Calculated properties

Calculations on In3AlGa2Zn3O12 in Cm with PBEsol yield a ΔH_mix relative to InGaZnO4 (R3m) and InAlZnO4 (R3m) of -1.176 meV atom⁻¹.